crystal, symmetry, case, theory, remark, result
ZnS, F-43m, "H migration by the interstitial mechanism, zinc-blende, charge +1", r2SCAN meta-GGA, -, migration barrier for 3D diffusion 0.62 eV
tetragonal Ge4 In6 Y11, I4/mmm, "(001) surface, terminated by 4 Y over Y4In4Ge4", r2SCAN meta-GGA, -, work function Φ 2.68 eV
alpha-SnSe, Pnma, "neutral Se vacancy, Se-rich", r2SCAN+rVV10, -, E_form 2.47 eV
alpha-nickel(II) molybdate, -, "(110) surface, terminated by half a plane of O over Mo, from the bulk band edges", HSE06 hybrid DFT, -, ionization potential 8.65 eV
α-cuprous aluminum chloride, -, H_i, r2SCAN with HSE06 band edges, -, "E_ZPL (electron capture, initial charge 0) 2.28 eV; reorganisation energy λ for electron capture by a centre of charge 0 0.69 eV; average phonon energy ⟨ħω⟩ for electron trapping at a defect of charge 0 86 meV; configuration-coordinate crossing-point barrier for electron capture by the 0 charge state 0.92 eV; peak emission energy Eem for electron capture at charge 0 (if radiative) 1.59 eV; PL FWHM (300 K, electron capture, initial charge 0) 0.60 eV"
monoclinic La1 P3 Si1, P21/c, -, r2SCAN meta-GGA, -, distance between nearest phosphorus atoms 2.19 Å; NN Si–P separation 2.19 Å; NN La–P separation 3.01 Å
MgPt5Ge, P4/mmm, "(100) surface, ending in Pt3Ge over MgPt2 and, on the other side, ending in MgPt2 over Pt3Ge", r2SCAN meta-GGA, -, mean surface energy γ 1.89 J m⁻²; mean surface stress (fxx + fyy)/2 (tension positive) 2.4 N/m
pyrochlore Nd2Pt2O7, -, "(100) surface, terminated by half a plane of Nd2Pt2 over O, from the bulk band edges", HSE06 hybrid DFT, 4f levels left out, ionization potential 4.02 eV
α-Al2O3, R-3c, Ca on Al's site next to interstitial Cu, r2SCAN meta-GGA, -, E(+2/+1) - E_VBM 0.86 eV; E(+1/0) - E_VBM 2.35 eV
trigonal Mn2 Sb2 Sr1, P-3m1, "(10-11) surface, terminated by Mn over Sb", r2SCAN+rVV10, -, half the trace of the surface stress tensor (tensile positive) -0.1 N/m
orthorhombic strontium hexafluorozirconate, Cmme, Tm_Sr, r2SCAN with HSE06 band edges, further charges may be stable, "zero-phonon line for hole capture in charge state 0 6.62 eV; lattice relaxation energy for hole capture by the 0 charge state 1.81 eV; mean phonon energy Eph for capture of a hole by the 0 charge state 49 meV; HR factor S, lower limit (h⁺ capture, charge state 0) 37.2; classical barrier for nonradiative hole capture in charge state 0 3.18 eV; Eem (radiative h⁺ capture, initial charge 0) 4.80 eV"
monoclinic hafnium dioxide, P21/c, nearest-neighbor Zr_Hf–Zr_Hf pair, HSE06 hybrid DFT, -, total magnetic moment in charge state 0 0 Bohr magnetons; total magnetic moment in charge state -1 1 Bohr magnetons
gallium(III) nitride, -, nearest-neighbor As_N–Be_Ga pair, HSE06 hybrid DFT, As_N–Be_Ga(+4) can rearrange into a lower defect; As_N–Be_Ga(+4) has rearranged away from the named sites; As_N–Be_Ga(+4) may not be converged; As_N–Be_Ga can rearrange into a lower defect, total magnetic moment in charge state +4 1 Bohr magnetons
tetragonal indium metal, I4/mmm, Ni in dilute solid solution, r2SCAN meta-GGA, it replaces In, heat of solution ΔH_sol from the pure element 0.97 eV; enthalpy of dissolution per solute atom at saturation 1.58 eV; solute-induced volume change -20.5 Å³ per solute atom
cristobalite-type BPO4, I-4, Be on B's site, r2SCAN with HSE06 band edges, further charges may be stable, "PL FWHM (300 K, electron capture, initial charge 0) 0.97 eV"
tetragonal barium hydride iodide, P4/nmm, "neutral V_I, μ_I at the I-rich limit", r2SCAN+rVV10, -, defect formation energy without geometry optimisation 3.74 eV; change in total magnetic moment 1 Bohr magnetons